Calculated properties

Task: estimate the the Bethe-Salpeter equation (on r2SCAN's bands) result for double perovskite tricalcium tungstate.
Answer: binding energy of the lowest singlet exciton by the Bethe-Salpeter equation 1.508 eV, height of the lowest singlet exciton above the lowest triplet 410.4 meV, separation of the lowest singlet from the first that isn't dark 416 meV and height of the first bright exciton above the lowest singlet 420 meV

Q: What does the Bethe-Salpeter equation (on r2SCAN's bands) give for rubidium metaphosphate (RbPO3) (Pnma)?
A: The binding energy of the lowest singlet exciton by the Bethe-Salpeter equation is 1.334 eV, the height of the lowest singlet exciton above the lowest triplet is 248.3 meV, the best-polarised oscillator strength of the first bright exciton is 0.7 per nm³, the total oscillator strength of the first bright exciton is 0.24 per nm³, the separation of the lowest singlet from the first that isn't dark is 0.000 meV and the height of the first bright exciton above the lowest singlet is 0.000 meV.

Q: What does the Bethe-Salpeter equation (on r2SCAN's bands) give for Rb2TiTeO6 (R3)?
A: The binding energy of the lowest singlet exciton by the Bethe-Salpeter equation is 1.174 eV, the height of the lowest singlet exciton above the lowest triplet is 108.0 meV, the separation of the lowest singlet from the first that isn't dark is 250 meV and the height of the first bright exciton above the lowest singlet is 960 meV.

Q: What does the Bethe-Salpeter equation (on r2SCAN's bands) give for RbF·H2O (Pnma)?
A: The binding energy of the lowest singlet exciton by the Bethe-Salpeter equation is 1.695 eV, the height of the lowest singlet exciton above the lowest triplet is 337.3 meV, the best-polarised oscillator strength of the first bright exciton is 2.9 per nm³, the total oscillator strength of the first bright exciton is 0.96 per nm³, the separation of the lowest singlet from the first that isn't dark is 0.000 meV and the height of the first bright exciton above the lowest singlet is 0.000 meV.

Task: estimate the the Bethe-Salpeter equation (on r2SCAN's bands) result for Sr14Sn3As12 (R3).
Answer: binding energy of the lowest singlet exciton by the Bethe-Salpeter equation 0.148 eV, height of the lowest singlet exciton above the lowest triplet 29.4 meV, best-polarised oscillator strength of the first bright exciton 0.3 per nm³, total oscillator strength of the first bright exciton 0.17 per nm³, separation of the lowest singlet from the first that isn't dark 20 meV and height of the first bright exciton above the lowest singlet 60 meV

Q: What does the Bethe-Salpeter equation (on r2SCAN's bands) give for lithium perchlorate (LiClO4) (Cmcm)?
A: The binding energy of the lowest singlet exciton by the Bethe-Salpeter equation is 2.824 eV, the height of the lowest singlet exciton above the lowest triplet is 764.9 meV, the best-polarised oscillator strength of the first bright exciton is 4.5 per nm³, the total oscillator strength of the first bright exciton is 1.49 per nm³, the separation of the lowest singlet from the first that isn't dark is 3 meV and the height of the first bright exciton above the lowest singlet is 1207 meV.

Task: estimate the the Bethe-Salpeter equation (on r2SCAN's bands) result for Ba2BiNbO6 (R-3).
Answer: binding energy of the lowest singlet exciton by the Bethe-Salpeter equation 0.164 eV, best-polarised oscillator strength of the first bright exciton 0.9 per nm³, total oscillator strength of the first bright exciton 0.31 per nm³, separation of the lowest singlet from the first that isn't dark 0.000 meV and height of the first bright exciton above the lowest singlet 0.000 meV

Q: What does the Bethe-Salpeter equation (on r2SCAN's bands) give for thulium tantalate (TmTaO4) (P2/c)?
A: The binding energy of the lowest singlet exciton by the Bethe-Salpeter equation is 1.311 eV, the height of the lowest singlet exciton above the lowest triplet is 106.1 meV and the separation of the lowest singlet from the first that isn't dark is 0.000 meV.